| Formula | Case | Theory | Remark | Result |
|---|---|---|---|---|
| Ru(C2H5)F4 adsorbed on Ru(0001) | - | rev-vdW-DF2 | - | C-C bond length of the adsorbed species 1.52 Å; r$_{max}$(Ru–F), adsorbate-internal bonds 2.30 Å |
| Al(Me-amd)Cl2 adsorbed on Al-terminated θ-CuAl2(001) | Me-amd: N,N'-dimethylacetamidinate | rev-vdW-DF2 | - | C-C bond length of the adsorbed species 1.52 Å; r$_{max}$(Al–Cl), adsorbate-internal bonds 2.51 Å |
| CH$_{3}$CH$_{2}$CH$_{2}$CH$_{3}$ surface species on an WSi$_{2}$(112) slab (tetragonal, Si-terminated) | - | rev-vdW-DF2 | - | C-C bond length of the adsorbed species 1.53 Å |
| CH$_{3}$CH$_{2}$CH$_{3}$ on Hf/N-terminated HfN(100) | - | rev-vdW-DF2 | the program warned about an electronic state | C-C bond length of the adsorbed species 1.53 Å |
| Ni(tmeda)(CH3)Cl adsorbed on Al/Ni-terminated NiAl(110) | tmeda: tetramethylethylenediamine | rev-vdW-DF2 | a bond is so stretched that an adsorbate may be little more than its pieces | C-C bond length of the adsorbed species 1.53 Å; Ni-Cl bond length of the adsorbed species 2.25 Å |
| Al(Me-amd)(CH$_{3}$)* on mixed Al/Sc-terminated Al$_{3}$Sc(111) | Me-amd: N,N'-dimethylacetamidinate | rev-vdW-DF2 | - | C-C bond length of the adsorbed species 1.49 Å |
| Al(Me-amd)(CH$_{3}$)$_{2}$* on mixed Al/Rh-terminated RhAl(110) | Me-amd: N,N'-dimethylacetamidinate | rev-vdW-DF2 | - | C-C bond length of the adsorbed species 1.51 Å; Al-N bond length of the adsorbed species 2.09 Å |
| Ti(N(CH3)2)2(C2H4)Cl adsorbed on Al-terminated Al3Ti(110) | - | rev-vdW-DF2 | - | C-C bond length of the adsorbed species 1.47 Å; r$_{max}$(Ti–N), adsorbate-internal bonds 2.31 Å; r$_{max}$(C–N), adsorbate-internal bonds 1.48 Å; Ti-Cl bond length of the adsorbed species 2.46 Å |
| Ta(C2H4)Br4 adsorbed on Al-terminated Al3Ta(110) | - | rev-vdW-DF2 | - | C-C bond length of the adsorbed species 1.48 Å |
| CH$_{3}$CH$_{2}$CH$_{3}$ adsorbate on Mo$_{5}$Si$_{3}$(110), Si-terminated | - | rev-vdW-DF2 | - | C-C bond length of the adsorbed species 1.53 Å |
| CH3CH2CH2CH3 adsorbed on Mo(110) | - | rev-vdW-DF2 | - | C-C bond length of the adsorbed species 1.52 Å |
| CH3CH2CH3 adsorbed on Sc/Si-terminated ScSi(010) (axes c < a < b) | - | rev-vdW-DF2 | the program warned about an electronic state | C-C bond length of the adsorbed species 1.53 Å |
| C$_{6}$H$_{6}$ adsorbate on (021)-oriented C49 TiSi$_{2}$ terminated by its Si plane (lattice constants a < c < b) | - | rev-vdW-DF2 | - | C-C bond length of the adsorbed species 1.40 Å |
| Ir(CH3NC(CH3)NCH2) adsorbed on Al/Ir-terminated IrAl(110) | - | rev-vdW-DF2 | - | C-C bond length of the adsorbed species 1.50 Å; Ir-N bond length of the adsorbed species 1.98 Å |
| SiH$_{3}$N(C(CH$_{3}$)(NCH$_{3}$))(CH$_{3}$) at the Co/Si-terminated CoSi(100) surface | - | rev-vdW-DF2 | some starts fell apart, so it may be short-lived | C-C bond length of the adsorbed species 1.50 Å; N-Si bond length of the adsorbed species 1.93 Å; r$_{max}$(Si–H), adsorbate-internal bonds 1.81 Å |
| CH$_{3}$CH$_{2}$CH$_{3}$ adsorbate on NiSi$_{2}$(111), Si-terminated | - | rev-vdW-DF2 | - | C-C bond length of the adsorbed species 1.53 Å |
| cyclo[CH2CH2CH2CH2CH2CH2] adsorbed on Rh(111) | - | rev-vdW-DF2 | - | C-C bond length of the adsorbed species 1.53 Å |
| C$_{6}$H$_{6}$ adsorbed on Al-terminated γ-TiAl(110) | - | rev-vdW-DF2 | - | C-C bond length of the adsorbed species 1.40 Å |
| Co(CH3N(CH3)CH2CHN(CH3)CH3)Cl2 adsorbed on Si-terminated CoSi2(111) | - | rev-vdW-DF2 | a bond is so stretched that an adsorbate may be little more than its pieces; some starts fell apart, so it may be short-lived | C-C bond length of the adsorbed species 1.53 Å; Co-Cl bond length of the adsorbed species 2.43 Å |